Calculated properties

Within r2SCAN, Cu₃Ca₂Si (Cm, no. 8) is found to have a Cu 3d PDOS per atom integrated over occupied states of 9.8, a centre of gravity of the occupied Cu 3d states with respect to the Fermi energy of -3.02 eV, a Si 3p PDOS per atom integrated over occupied states of 3.9 and a centre of gravity of the occupied Si 3p states with respect to the Fermi energy of -2.57 eV.

Bi₂MnSc₆ (P-62m, no. 189) was studied in r2SCAN, where its Bi 6p PDOS per atom integrated over occupied states equals 4.1 and its centre of gravity of the occupied Bi 6p states with respect to the Fermi energy equals -3.34 eV.

MnTa₅ (P4/mmm, no. 123) was studied in r2SCAN, where its Ta 5d PDOS per atom integrated over occupied states equals 4.0, its centre of gravity of the occupied Ta 5d states with respect to the Fermi energy equals -1.97 eV, its Mn 3d PDOS per atom integrated over occupied states equals 5.9 and its centre of gravity of the occupied Mn 3d states with respect to the Fermi energy equals -1.60 eV.

Co₄LaGe₆ (I-42m, no. 121) was studied in r2SCAN, where its La 5d PDOS per atom integrated over occupied states equals 2.4, its centre of gravity of the occupied La 5d states with respect to the Fermi energy equals -3.78 eV, its La 4f PDOS per atom integrated over occupied states equals 0.2, its centre of gravity of the occupied La 4f states with respect to the Fermi energy equals -2.18 eV, its Co 3d PDOS per atom integrated over occupied states equals 8.0 and its centre of gravity of the occupied Co 3d states with respect to the Fermi energy equals -2.14 eV.

pyrochlore Sn₂Lu₂O₇ was studied in r2SCAN, where its Lu 5d PDOS per atom integrated over occupied states equals 1.1, its Lu 5d-band center vs. VBM (occupied states) equals -2.64 eV, its Lu 4f PDOS per atom integrated over occupied states equals 14, its Lu 4f-band center vs. VBM (occupied states) equals -2.20 eV, its Sn 5s PDOS per atom integrated over occupied states equals 0.6 and its Sn 5s-band center vs. VBM (occupied states) equals -6.26 eV.

Within r2SCAN, NiCo₆La₁₂ (Im-3, no. 204) is found to have a Ni 3d PDOS per atom integrated over occupied states of 8.9 and a centre of gravity of the occupied Ni 3d states with respect to the Fermi energy of -1.00 eV.

GaNi₄Sc₅ (P4/mmm, no. 123) was studied in r2SCAN, where its Sc 3d PDOS per atom integrated over occupied states equals 1.9, its centre of gravity of the occupied Sc 3d states with respect to the Fermi energy equals -2.15 eV, its Ni 3d PDOS per atom integrated over occupied states equals 8.9, its centre of gravity of the occupied Ni 3d states with respect to the Fermi energy equals -2.09 eV, its Ga 4s PDOS per atom integrated over occupied states equals 1.2 and its centre of gravity of the occupied Ga 4s states with respect to the Fermi energy equals -6.57 eV.

Within r2SCAN, Nb₂PaK₃O₉ (P-3m1, no. 164) is found to have a Nb 4d PDOS per atom integrated over occupied states of 2.5, a Nb 4d-band center vs. VBM (occupied states) of -3.43 eV, an O 2p PDOS per atom integrated over occupied states of 4.8 and an O 2p-band center vs. VBM (occupied states) of -1.96 eV.

Within r²SCAN+rVV10, C₃H₈MgN₂O₆ (P2₁2₁2₁, no. 19) is found to have a N 2p PDOS per atom integrated over occupied states of 3.8, a N 2p-band center vs. VBM (occupied states) of -5.86 eV, a H 1s PDOS per atom integrated over occupied states of 0.6, a H 1s-band center vs. VBM (occupied states) of -5.86 eV, a C 2p PDOS per atom integrated over occupied states of 1.9 and a C 2p-band center vs. VBM (occupied states) of -5.52 eV.

Within r2SCAN, LiSrBO3 (P21/c) is found to have a B 2p PDOS per atom integrated over occupied states of 1.1, a B 2p-band center vs. VBM (occupied states) of -4.07 eV, an O 2p PDOS per atom integrated over occupied states of 5.1 and an O 2p-band center vs. VBM (occupied states) of -2.37 eV.

In₅Ba₅Si (P-6m2, no. 187) was studied in r2SCAN, where its Ba 5p PDOS per atom integrated over occupied states equals 6.0, its centre of gravity of the occupied Ba 5p states with respect to the Fermi energy equals -14.22 eV, its In 5s PDOS per atom integrated over occupied states equals 1.3, its centre of gravity of the occupied In 5s states with respect to the Fermi energy equals -5.24 eV, its In 5p PDOS per atom integrated over occupied states equals 2.6 and its centre of gravity of the occupied In 5p states with respect to the Fermi energy equals -2.17 eV.

Within r2SCAN, InNiNd (P-62m, no. 189) is found to have an In 5p PDOS per atom integrated over occupied states of 2.2 and a centre of gravity of the occupied In 5p states with respect to the Fermi energy of -2.27 eV.